hexagonal La2O3 [P-3m1], Mn(La), charge +2, spin 1, about C3v symmetry, nucleus: Mn with 4 O at 1.68 to 1.73 Å, part of the defect and with the most spin by r2SCAN on HSE06 geometries (remark: transition-metal guests' couplings missed their lab check; the orbital term is left out, and may be large) -> A_iso(⁵⁵Mn) -89.4 MHz, A_aniso(⁵⁵Mn) (A∥ = A_iso + 2A_aniso) 43.4 MHz
wurtzite AlN [P6_3mc], Mn(Al), charge +1, spin 3/2, about Cs symmetry, nucleus: Mn with 4 N at 1.87 to 1.90 Å, part of the defect and with the most spin by r2SCAN on HSE06 geometries (remark: transition-metal guests' couplings missed their lab check; the orbital term is left out, and may be large) -> A_iso(⁵⁵Mn) -69.3 MHz, A_aniso(⁵⁵Mn) (A∥ = A_iso + 2A_aniso) -24.1 MHz
wurtzite GaN [P6_3mc], Cd(Ga)–Mn(Ga) complex, charge +1, spin 1, about Cs symmetry, nucleus: Mn with 4 N at 1.74 to 1.83 Å, part of the defect and with the most spin by r2SCAN on HSE06 geometries (remark: transition-metal guests' couplings missed their lab check; the orbital term is left out, and may be large) -> A_iso(⁵⁵Mn) -56.7 MHz, A_aniso(⁵⁵Mn) (A∥ = A_iso + 2A_aniso) -13.2 MHz